Computed values

With r2SCAN+SOC, we obtain for YScPdCu (Amm2, #38) an average volume per atom of 20 A^3/atom.
With hybrid DFT (HSE06), we obtain for CaZn3Se4 (R3m) an average volume per atom of 26 A^3/atom.
Calculations on MgAs3P (Pc) with DFT (r2SCAN) yield an average volume per atom of 23 A^3/atom.
Calculations on CdAl4O7 (C2/c, #15) with DFT (r2SCAN) yield an average volume per atom of 12 A^3/atom.